We ran DFT (r2SCAN) on intermetallic Zr2Be2Tl [Cmmm, No. 65] and found that its colour CIELAB (L*) is 76, its colour CIELAB (a*) is -1, its colour CIELAB (b*) is 0.00 and its colour CIELAB (C*) is 1.

When RhIr [I41/amd] is calculated with DFT (r2SCAN), the colour CIELAB (L*) is 91, the colour CIELAB (a*) is -1, the colour CIELAB (b*) is 1 and the colour CIELAB (C*) is 2.

We ran DFT (r2SCAN) on ZrPd6Sn [P4/mmm] and found that its colour CIELAB (L*) is 83, its colour CIELAB (a*) is -4, its colour CIELAB (b*) is -1 and its colour CIELAB (C*) is 4.

We ran DFT (r2SCAN) on intermetallic CaMg3Au4 [P4/mmm, No. 123] and found that its colour CIELAB (L*) is 94, its colour CIELAB (a*) is -2, its colour CIELAB (b*) is 0.00 and its colour CIELAB (C*) is 2.

We ran DFT (r2SCAN) on Y2Pd6Si [R-3m] and found that its colour CIELAB (L*) is 80, its colour CIELAB (a*) is -3, its colour CIELAB (b*) is 4 and its colour CIELAB (C*) is 5.

We ran DFT (r2SCAN) on magnesium nickel silicide (MgNi2Si) [P6_3/mmc, No. 194] and found that its colour CIELAB (L*) is 81, its colour CIELAB (a*) is -4, its colour CIELAB (b*) is 15 and its colour CIELAB (C*) is 15.

When Ca4PdAu3 [Pmm2] is calculated with DFT (r2SCAN), the colour CIELAB (L*) is 76, the colour CIELAB (a*) is 2, the colour CIELAB (b*) is 5 and the colour CIELAB (C*) is 6.

When Sc2CoAuGa4 [Amm2] is calculated with DFT (r2SCAN), the colour CIELAB (L*) is 78, the colour CIELAB (a*) is 1, the colour CIELAB (b*) is 1 and the colour CIELAB (C*) is 1.

When Pd6GaGe [P4/mmm] is calculated with DFT (r2SCAN), the colour CIELAB (L*) is 86, the colour CIELAB (a*) is -2, the colour CIELAB (b*) is 3 and the colour CIELAB (C*) is 4.

When gold tin arsenide (AuSn3As) [C2/m, No. 12] is calculated with r²SCAN+rVV10, the colour CIELAB (L*) is 78, the colour CIELAB (a*) is 1, the colour CIELAB (b*) is 2 and the colour CIELAB (C*) is 2.

We ran DFT (r2SCAN) on intermetallic Y2In5Sn [Pbam, No. 55] and found that its colour CIELAB (L*) is 87, its colour CIELAB (a*) is 1, its colour CIELAB (b*) is 2 and its colour CIELAB (C*) is 2.

When La2Pd3InSi4 [P-4m2] is calculated with DFT (r2SCAN), the colour CIELAB (L*) is 75, the colour CIELAB (a*) is -2, the colour CIELAB (b*) is 1 and the colour CIELAB (C*) is 2.